DFT results

r2SCAN+rVV10 predicts that La3AlSn3 (C2/m) has a density of 6.49 g/cm³, an energy above competing phases of 25 meV/atom, a cohesive energy of 4.65 eV/atom and a states at Fermi level of 0.70 per eV per atom. r2SCAN+rVV10 gives ZrVP (Pnma, orthorhombic) a density of 6.31 g/cm³, an energy above competing phases of -126 meV/atom, a cohesive energy of 6.06 eV/atom and a states at Fermi level of 0.44 per eV per atom. r²SCAN gives AcNiSn (P21/c) a density of 8.75 g/cm³, an energy above competing phases of -9 meV/atom, a cohesive energy of 4.41 eV/atom and a states at Fermi level of 0.77 per eV per atom. r2SCAN+rVV10 gives HfRhCu2 (I4/mmm, tetragonal) a density of 12.06 g/cm³, an energy above competing phases of -7 meV/atom, a cohesive energy of 5.67 eV/atom and a states at Fermi level of 0.32 per eV per atom. r²SCAN predicts that Zr6RuBi2 (P-62m) has a density of 8.71 g/cm³, an energy above competing phases of -5 meV/atom, a cohesive energy of 5.45 eV/atom and a states at Fermi level of 0.90 per eV per atom. r2SCANh gives Pb16Ti15WO48 (Fm-3m, cubic) a density of 8.52 g/cm³. r²SCAN gives Ruddlesden-Popper Sr2HfO4 (I4/mmm, tetragonal) a density of 6.51 g/cm³, an energy above competing phases of 25 meV/atom and a cohesive energy of 6.48 eV/atom. r2SCANh gives Na15Ba12RhAs16 (Cm, monoclinic) a density of 4.47 g/cm³ and an energy above competing phases of 37 meV/atom. r²SCAN gives TbPtAs (P6_3/mmc, hexagonal) a density of 11.74 g/cm³, an energy above competing phases of -34 meV/atom and a states at Fermi level of 0.23 per eV per atom. optB86b-vdW gives LiH2SeI (Pmma) a density of 3.45 g/cm³ and an energy above competing phases of 57 meV/atom. r²SCAN predicts that Ca2Ni21B6 (Fm-3m, cubic) has a density of 7.77 g/cm³, an energy above competing phases of 40 meV/atom, a cohesive energy of 5.01 eV/atom and a states at Fermi level of 0.60 per eV per atom. r²SCAN predicts that Sc2IrCd (Pmmm, orthorhombic) has a density of 8.55 g/cm³, an energy above competing phases of 0 meV/atom, a cohesive energy of 4.80 eV/atom and a states at Fermi level of 0.49 per eV per atom. r²SCAN gives NaCeSe2 (R-3m) a density of 4.77 g/cm³, an energy above competing phases of -81 meV/atom and a cohesive energy of 4.50 eV/atom. In experiments on VBr3 (R-3), the density is 4.2 g/cm³ (BiI3 type, 298 K, pycnometer) and the cohesive energy is 3.36 eV per atom (heats of formation). r2SCAN+rVV10 predicts that vanadium(III) bromide (R-3, rhombohedral) has a density of 4.42 g/cm³, an energy above competing phases of -49 meV/atom and a cohesive energy of 3.51 eV/atom. In experiments on RbBr (Fm-3m), the density is 3.35 g/cm³ (single crystal, 300 K) and the cohesive energy is 139.3 kcal/mol. r²SCAN gives NaCl-type rubidium bromide a density of 3.31 g/cm³ and a cohesive energy of 3.03 eV/atom. r²SCAN predicts that Mg4PdIn8Sn3As16 (I-4m2, tetragonal) has a density of 5.03 g/cm³, an energy above competing phases of 81 meV/atom, a cohesive energy of 3.02 eV/atom and a states at Fermi level of 0.12 per eV per atom. r²SCAN predicts that Ba4Rh (Cmce) has a density of 4.10 g/cm³, an energy above competing phases of 1 meV/atom, a cohesive energy of 2.91 eV/atom and a states at Fermi level of 0.70 per eV per atom. r2SCAN+rVV10 gives Mg4TeSe2S (P-4m2, tetragonal) a density of 3.22 g/cm³, an energy above competing phases of 48 meV/atom and a cohesive energy of 3.65 eV/atom. r²SCAN predicts that Ti16N (P-3m1) (no spin) has a density of 4.61 g/cm³, a cohesive energy of 4.93 eV/atom and a states at Fermi level of 0.697 per eV per atom. r²SCAN gives CaMgAu5 (I-4m2, tetragonal) a density of 12.83 g/cm³, an energy above competing phases of -10 meV/atom, a cohesive energy of 3.56 eV/atom and a states at Fermi level of 0.32 per eV per atom. r²SCAN predicts that ReGaGe (P4/nmm, tetragonal) has a density of 12.59 g/cm³, an energy above competing phases of 40 meV/atom and a cohesive energy of 4.73 eV/atom. As measured, ZrB2 (P6/mmm) has a density of 6.085 g/cm³ (theoretical density) and a cohesive energy of 484.15 kcal/mol (derived from formation enthalpy at 298 K). r²SCAN gives AlB2-type zirconium diboride (spin-restricted) a density of 6.07 g/cm³, a cohesive energy of 7.07 eV/atom and a states at Fermi level of 0.092 per eV per atom. r2SCAN+rVV10 gives TaWMo (Fmm2, orthorhombic) a density of 15.67 g/cm³, an energy above competing phases of 82 meV/atom, a cohesive energy of 7.66 eV/atom and a states at Fermi level of 0.45 per eV per atom. r²SCAN gives Nb2VC2 (R-3m) (no spin) a density of 7.20 g/cm³, a cohesive energy of 7.11 eV/atom and a states at Fermi level of 0.378 per eV per atom.